DFT results

With PBEsol+D3(BJ), we obtain for RbBrF₂ (R3̄m) (-2.25% biaxial strain in the (0001) plane) a lowest zone-centre optic mode frequency (negative when imaginary) of 80.36 cm^-1, a mean clamped-ion dielectric constant of 2.251, a long-wavelength refractive index n∞ averaged over polarisation directions of 1.500 and a birefringence Δn (ne − no) of 0.208.